Computed values

| Formula | Symmetry | Case | Method | Remark | Result |
|---|---|---|---|---|---|
| Ta2N | P-31m | r2SCAN structure | r²SCAN | - | Sharvin conductance per unit area through the (0001) plane 0.624 ×10¹⁵ S/m²; Sharvin conductance per unit area through the (10-10) plane 0.349 ×10¹⁵ S/m²; Sharvin conductance per unit area through the (11-20) plane 0.357 ×10¹⁵ S/m²; Sharvin conductance per unit area through the (10-11) plane 0.484 ×10¹⁵ S/m² |
| amorphous In-Ga-Zn oxide (In:Ga:Zn = 2:1:2) | - | O atom (bonded to 2 In and 1 Ga at 1.86 to 2.05 Å), defect-free, quenched sample 1 | r2SCAN with semicore states | such values missed their lab check; a learned potential made the glass | ¹⁷O C_Q 5.32 MHz |